DD-PBE0 on HSE06 geometries predicts that Nb on Si's site in alpha-quartz SiO2 (space group P3221) (charge 0, spin 1/2, about C2 symmetry, nucleus: O with 1 Si at 1.61 Å and 1 Nb at 1.89 Å, 1.89 Å from the atom with the most spin, mean of 2 alike) has an isotropic ¹⁷O hyperfine coupling a of 1.22 MHz, an axial ¹⁷O hyperfine coupling b (A∥ = a + 2b) of -7.19 MHz, a quadrupole coupling eQVzz/h of ¹⁷O of -3.16 MHz and a net spin on the atom (in its Voronoi cell) of 0.052 electrons.

PBEsol on HSE06 geometries predicts that the W_i defect in sapphire (Al2O3) (charge +1, spin 1/2, about Ci symmetry, nucleus: O with 4 Al at 1.87 to 2.20 Å and 1 W at 2.13 Å, 2.13 Å from the atom with the most spin, mean of 2 alike) has an isotropic ¹⁷O hyperfine coupling a of 2.20 MHz, an axial ¹⁷O hyperfine coupling b (A∥ = a + 2b) of -4.35 MHz, a quadrupole coupling eQVzz/h of ¹⁷O of 1.85 MHz and a net spin on the atom (in its Voronoi cell) of 0.043 electrons.

PBEsol on HSE06 geometries gives C_O-C_O in monoclinic HfO2 (space group P21/c) (charge +1, spin 1/2, on the O site with 3 Hf at a mean 2.08 Å and the O site with 3 Hf at a mean 2.08 Å, about C1 symmetry, nucleus: O with 4 Hf at 2.15 to 2.26 Å, 2.98 Å from the atom with the most spin) an isotropic ¹⁷O hyperfine coupling a of -3.76 MHz, an axial ¹⁷O hyperfine coupling b (A∥ = a + 2b) of -3.24 MHz, a quadrupole coupling eQVzz/h of ¹⁷O of 0.47 MHz and a net spin on the atom (in its Voronoi cell) of 0.026 electrons.

HSE gives N on O's site next to a vacancy of O in HfSiO4 (space group I41/amd) (charge +2, spin 1/2, about Cs symmetry, nucleus: O with 1 Si at 1.63 Å and 2 Hf at 2.09 to 2.35 Å, 2.91 Å from the atom with the most spin, mean of 2 alike) an isotropic ¹⁷O hyperfine coupling a of -5.16 MHz, an axial ¹⁷O hyperfine coupling b (A∥ = a + 2b) of -2.55 MHz, a quadrupole coupling eQVzz/h of ¹⁷O of -2.84 MHz, a field-gradient asymmetry η of 0.87, a net spin on the atom (in its Voronoi cell) of 0.014 electrons and a net s spin on the atom (in its PAW sphere) of 0.001 electrons.

HSE gives the Au_Ga defect in InGaZnO4 (space group P2/m) (Ga and Zn ordered in rows, charge +1, spin 1/2, about Cs symmetry, nucleus: O with 2 Ga at 1.90 Å and 1 Zn at 2.02 Å, 2.64 Å from the atom with the most spin, mean of 2 alike) an isotropic ¹⁷O hyperfine coupling a of -2.44 MHz, an axial ¹⁷O hyperfine coupling b (A∥ = a + 2b) of -3.70 MHz, a quadrupole coupling eQVzz/h of ¹⁷O of 4.93 MHz, a field-gradient asymmetry η of 0.54, a net spin on the atom (in its Voronoi cell) of 0.018 electrons and a net p spin on the atom (in its PAW sphere) of 0.017 electrons.

r2SCAN on HSE06 geometries gives a vacancy of Mg next to a vacancy of O in MgO (space group Fm-3m) (charge +1, spin 1/2, about C4v symmetry, nucleus: O with 5 Mg at 2.14 to 2.24 Å, with the most spin) (remark: in a test radical the isotropic part was over 25% off the all-electron value) an isotropic ¹⁷O hyperfine coupling a of -78.4 MHz and an axial ¹⁷O hyperfine coupling b (A∥ = a + 2b) of -94.7 MHz.

r2SCAN on HSE06 geometries gives Ni on Ga's site in beta-Ga2O3 (space group C2/m) (charge -1, spin 1, on the Ga site with 6 O at a mean 2.00 Å, about Cs symmetry, nucleus: O with 2 Ga at 1.80 to 1.90 Å and 1 Ni at 2.03 Å, 2.03 Å from the atom with the most spin, mean of 2 alike) (remark: in a test radical the isotropic part was over 25% off the all-electron value) an isotropic ¹⁷O hyperfine coupling a of -25.3 MHz and an axial ¹⁷O hyperfine coupling b (A∥ = a + 2b) of -5.14 MHz.